Simulation summary

Crystal & Symmetry & Functional & Result \\
\hline
SrIn5Ga & P4/mmm & r2SCAN meta-GGA & electric field gradient V$_{zz}$ at Sr 1.55 ×10²¹ V/m²; electric field gradient asymmetry η at the strontium nucleus 0.00; Sr NQCC (absolute value) 11.4 MHz; position of the highest-frequency peak in the strontium NQR spectrum 1.90 MHz; electric field gradient V$_{zz}$ at Ga -0.59 ×10²¹ V/m²; electric field gradient asymmetry η at the gallium nucleus 0.00 \\
La$_{2}$InGaSe$_{5}$ & Cmc2$_{1}$, no. 36 & r2SCAN+rVV10 & electric field gradient V$_{zz}$ at In 4.15 ×10²¹ V/m²; electric field gradient asymmetry η at the indium nucleus 0.65; In NQCC (absolute value) 77.4 MHz; position of the highest-frequency peak in the indium NQR spectrum 12.5 MHz; electric field gradient V$_{zz}$ at Ga -3.25 ×10²¹ V/m²; electric field gradient asymmetry η at the gallium nucleus 0.35 \\